Task: estimate the r2SCAN+rVV10 result for the (100) face of orthorhombic BeCdTe<sub>2</sub> (Pca2<sub>1</sub>, #29).
Answer: surface energy 0.50 J/m2